Computed values

[LDA] Cr4AlPbC2 (P-6m2), at the lattice parameters of Cr4AlGeC2: mean density of states in a window of roughly ±0.2 eV centred on EF = 0.842 states/eV per atom, spin polarization near the Fermi level = -1.43 %, maximum atom-resolved spin moment = 0.512 Bohr magnetons
[revTPSS] YHfRu2 (P4/mmm): mean density of states in a window of roughly ±0.2 eV centred on EF = 0.403 states/eV per atom, average band velocity magnitude at EF = 6.980 10⁵ m/s